Calculated properties

When C10H4N2S2 (P-1, triclinic) ((010) in-plane biaxial strain of -1%) is calculated with rVV10, the directionally averaged hole effective mass (harmonic mean) is 1.751 m_0, the E_strain is 0.169 meV per atom and the avg. in-plane stress (+ = tension) is -0.223 GPa.

When AlGaP2Te4Se4 (P1, triclinic) (+1% strain along [100], no Poisson relaxation) is calculated with GLLB-SC (remark: doubtful), the directionally averaged hole effective mass (harmonic mean) is 0.794 m_0.

We ran optB88-vdW on α-PbO2-type tin dioxide ((100) in-plane biaxial strain of -4.5%, no out-of-plane cell relaxation) and found that its directionally averaged hole effective mass (harmonic mean) is 1.477 m_0.

We ran LDA on C7H7ClN2S (P-1) (at 2 GPa) (remark: doubtful) and found that its directionally averaged hole effective mass (harmonic mean) is 2.938 m_0.

When BeHgZn2Te4 (R3m) is calculated with PBEsol, the directionally averaged hole effective mass (harmonic mean) is 0.178 m_0, the Voigt–Reuss–Hill shear modulus is 22.12 GPa, the E_Hill is 57.73 GPa, the elastic modulus C11 is 79.83 GPa and the elastic modulus C12 is 32.29 GPa.

We ran r2SCAN on Zn2WMoN4 (P-6m2, hexagonal) and found that its directionally averaged hole effective mass (harmonic mean) is 0.726 m_0.

We ran TM on SrSi4O9 (P-6c2, hexagonal) and found that its directionally averaged hole effective mass (harmonic mean) is 2.020 m_0.

We ran TASK on La2Te2S (R-3m, rhombohedral) ((0001) in-plane biaxial strain of +3%) and found that its directionally averaged hole effective mass (harmonic mean) is 1.597 m_0.

We ran PBEsol on Ba4Hg2AsP3 (P1, triclinic) (P1-ordered, unlike-pair fraction 44%) (remark: doubtful: it relaxed to a cell whose proportions differ from the given one's by over 8%) and found that its directionally averaged hole effective mass (harmonic mean) is 0.248 m_0 and its total energy with respect to the Cm configuration with 44% unlike-atom pairs is 4.016 meV per atom.

We ran GFN1-xTB (tight binding) on ScB3N4 (Amm2, orthorhombic) and found that its directionally averaged hole effective mass (harmonic mean) is 2.300 m_0.

We ran PBEsol+U on Cs3MnO4 (I-42m, tetragonal) (remark: doubtful) and found that its directionally averaged hole effective mass (harmonic mean) is 2.984 m_0.

We ran LDA on cesium tin fluoride (CsSnF3) (R3c, rhombohedral) and found that its directionally averaged hole effective mass (harmonic mean) is 1.257 m_0.

We ran LDA on SiC (P3m1) (+2% uniaxial strain along [1-100], other dimensions held) and found that its directionally averaged hole effective mass (harmonic mean) is 0.567 m_0, its E_strain is 6.365 meV per atom and its stress along the uniaxial loading direction (positive for tension) is 9.938 GPa. Experiment gives unstrained SiC (phase not stated) a hole mass of 1 m_e (mean value).

When MgCdPb2O4 (Pmm2, orthorhombic) is calculated with rev-vdW-DF2, the directionally averaged hole effective mass (harmonic mean) is 0.821 m_0, the Voigt–Reuss–Hill shear modulus is 11.89 GPa, the E_Hill is 31.24 GPa, the median photon energy of the optical transitions is 4.754 eV and the ν (Hill average) is 0.314.

We ran BEEF-vdW on MgPb4SSe4 (I4/m) and found that its directionally averaged hole effective mass (harmonic mean) is 0.250 m_0.

We ran r2SCAN on Pb3CdS2Se2 (R3m, rhombohedral) ((11-20) in-plane biaxial strain of -2.25%, no out-of-plane cell relaxation) and found that its directionally averaged hole effective mass (harmonic mean) is 0.282 m_0, its E_strain is 12.31 meV per atom and its avg. in-plane stress (+ = tension) is -3.380 GPa.

We ran LAK on BaTiS3 (P3m1) and found that its directionally averaged hole effective mass (harmonic mean) is 1.037 m_0.

We ran r²SCAN+D3(BJ) on C18H12Br4 (P-1, triclinic) (remark: doubtful) and found that its directionally averaged hole effective mass (harmonic mean) is 0.552 m_0.

When h-BN (P63/mmc) (-2.4% uniaxial strain along [1-100]) is calculated with GFN1-xTB (tight binding) (remark: doubtful), the directionally averaged hole effective mass (harmonic mean) is 1.233 m_0.

We ran PBEsol on cobalt pyrophosphate (Co2P2O7) (P21/c, monoclinic) (remark: doubtful: the gap is so narrow that the bands may be inverted) and found that its directionally averaged hole effective mass (harmonic mean) is 8.405 m_0.

We ran r2SCAN on In4AlP4As (I-4m2) and found that its directionally averaged hole effective mass (harmonic mean) is 0.200 m_0.

When Lu2SSe2 (Immm, orthorhombic) is calculated with PBEsol, the directionally averaged hole effective mass (harmonic mean) is 0.327 m_0.

We ran rVV10 on indium monoselenide (InSe) (C2/m, monoclinic) (remark: doubtful: it relaxed to a cell whose proportions differ from the given one's by over 8%) and found that its directionally averaged hole effective mass (harmonic mean) is 0.250 m_0. Experiment gives InSe (hexagonal) a hole mass of 0.5 m_e (in the basal plane).

We ran MGGAC on RbHg2InTe4 (I222, orthorhombic) and found that its directionally averaged hole effective mass (harmonic mean) is 1.166 m_0.

We ran TASK on K2CuAuI6 (I4/mmm, tetragonal) and found that its directionally averaged hole effective mass (harmonic mean) is 0.356 m_0.

When Sc2Se2Te (Immm) (+0.5% biaxial strain in the (001) plane) is calculated with r2SCAN, the directionally averaged hole effective mass (harmonic mean) is 0.260 m_0, the E_strain is 0.509 meV per atom and the avg. in-plane stress (+ = tension) is 0.604 GPa.

When Rb2GeClBr5 (I4mm) (+0.8% biaxial strain in the (001) plane) is calculated with HSE06 (remark: doubtful), the directionally averaged hole effective mass (harmonic mean) is 1.281 m_0.

We ran GLLB-SC on carbon disulfide (CS2) (P42/mnm, tetragonal) (remark: doubtful) and found that its directionally averaged hole effective mass (harmonic mean) is 1.304 m_0.

We ran MS2 on Cs2RbTl3I6 (C2/m, monoclinic) (remark: doubtful) and found that its directionally averaged hole effective mass (harmonic mean) is 2.931 m_0.

When CH4N2S (P21/c) (at 2 GPa) is calculated with vdW-DF-C09, the directionally averaged hole effective mass (harmonic mean) is 2.295 m_0.

When AgNCO (R3m, rhombohedral) (lattice fixed to that of NaNCO) is calculated with r2SCAN, the directionally averaged hole effective mass (harmonic mean) is 1.133 m_0.

When MgGeP2 (I-42d) (+1% biaxial strain in the (001) plane) is calculated with PBEsol, the directionally averaged hole effective mass (harmonic mean) is 0.266 m_0, the median photon energy of the optical transitions is 4.079 eV, the E_strain is 0.934 meV per atom and the avg. in-plane stress (+ = tension) is 0.697 GPa.